When ZrIrPdAl (F-43m) is calculated with mBEEF, the average volume per atom is 15.9 A^3/atom.